DFT results

Compound, Symmetry, System, Functional, Result
half-Heusler TiNiSn, F-43m, +0.75% biaxial strain in the (001) plane, SevenNet-0+D3(BJ) (machine-learned potential), strain energy Es 1.074 meV atom⁻¹; average of the two in-plane principal stresses (tension taken as positive) 1.354 GPa
H3AlO3, P212121, +1% (001) biaxial strain, GGA-PBE, strain energy Es 0.686 meV atom⁻¹; average of the two in-plane principal stresses (tension taken as positive) 2.247 GPa
spinel magnesium gallate, -, -1% (001) biaxial strain, GFN1-xTB (tight binding), strain energy Es 0.638 meV atom⁻¹; average of the two in-plane principal stresses (tension taken as positive) -0.934 GPa
HfZr2NbO8, P-4m2, +1% [100] uniaxial strain, MACE-MPA-0 (machine-learned potential), strain energy Es 0.608 meV atom⁻¹; stress along the uniaxial loading direction (positive for tension) 1.694 GPa
rocksalt lithium chloride, Fm-3m, +1% (001) biaxial strain, GGA-PBEsol, strain energy Es 0.682 meV atom⁻¹; average of the two in-plane principal stresses (tension taken as positive) 0.656 GPa
Zn2SnGeO6, R3, +2% (0001) biaxial strain, r²SCAN, strain energy Es 10.58 meV atom⁻¹; average of the two in-plane principal stresses (tension taken as positive) 8.091 GPa
zirconium nitride fluoride, F-43m, -1% [001] uniaxial strain, PET-OMat-S (machine-learned potential), strain energy Es 1.335 meV atom⁻¹; stress along the uniaxial loading direction (positive for tension) -3.693 GPa
SnSiGe, Cm, +1.6% biaxial strain in the (100) plane, SevenNet-l3i5 (machine-learned potential), strain energy Es 3.944 meV atom⁻¹; average of the two in-plane principal stresses (tension taken as positive) 1.492 GPa
Li3PS4, I-42m, +2% uniaxial strain along [110], optB88-vdW, strain energy Es 0.687 meV atom⁻¹; stress along the uniaxial loading direction (positive for tension) 0.549 GPa
MgAg6Cl8, Fm-3m, +1.6% (110) biaxial strain, GGA-PBEsol, strain energy Es 1.255 meV atom⁻¹; average of the two in-plane principal stresses (tension taken as positive) 0.605 GPa
germanium(IV) nitride, P31c, -1.5% [1-100] uniaxial strain, PET-OMAD-S (machine-learned potential), strain energy Es 2.001 meV atom⁻¹; stress along the uniaxial loading direction (positive for tension) -3.349 GPa
AlB5N6, P3m1, +2% [1-100] uniaxial strain, GGA-PBE, strain energy Es 5.320 meV atom⁻¹; stress along the uniaxial loading direction (positive for tension) 12.83 GPa
MgZn7S8, P3m1, +3% (0001) biaxial strain, MACE-MPA-0 (machine-learned potential), strain energy Es 14.73 meV atom⁻¹; average of the two in-plane principal stresses (tension taken as positive) 3.634 GPa
Bi5Sb3Se12, Pm, shear strain of +3.6% between the [100] and [010] directions, GFN1-xTB (tight binding), strain energy Es 3.679 meV atom⁻¹; shear stress τ 1.380 GPa
Ga2AlP2As, P3m1, "(0001) plane strained biaxially by -3.6%, remaining dimensions unchanged", PET-OMAD-S (machine-learned potential), strain energy Es 34.44 meV atom⁻¹; average of the two in-plane principal stresses (tension taken as positive) -7.878 GPa
SnSiO4, P2, -2% uniaxial strain along [010], r²SCAN, strain energy Es 0.834 meV atom⁻¹; stress along the uniaxial loading direction (positive for tension) -0.646 GPa